Simulation summary

| compound | symmetry | method | formation energy from the elements [eV/atom] |
|---|---|---|---|
| ordered W0.5Mo0.5Te2 | No. 12 | rev-vdW-DF2 | -0.16 |